Simulation summary

| formula | space group | system | method | remark | result |
|---|---|---|---|---|---|
| monoclinic zirconium dioxide | - | N_O-Va_O, charge 0, spin 1/2, on the O site with 4 Zr at a mean 2.21 Å and the O site with 3 Zr at a mean 2.09 Å, about C1 symmetry, nucleus: Zr with 5 O at 2.09 to 2.18 Å and 1 N at 2.12 Å, 4.14 Å from the atom with the most spin | DD-PBE0 on HSE06 geometries | not checked against measurements | quadrupole interaction constant eQV_zz/h for zirconium-91 -63.7 MHz |
| HZO (HfZrO₄) | No. 7 | C_O-Va_O, polar orthorhombic phase, Hf and Zr in alternate (001) planes, charge +3, spin 1/2, on the O site with 1 Hf and 2 Zr at a mean 2.11 Å and the O site with 2 Hf and 1 Zr at a mean 2.11 Å, about C1 symmetry, nucleus: Zr with 7 O at 2.09 to 2.29 Å, 3.18 Å from the atom with the most spin | DD-PBE0 on HSE06 geometries | - | quadrupole interaction constant eQV_zz/h for zirconium-91 22.7 MHz; net spin within the atom's Voronoi cell 0.011 electrons |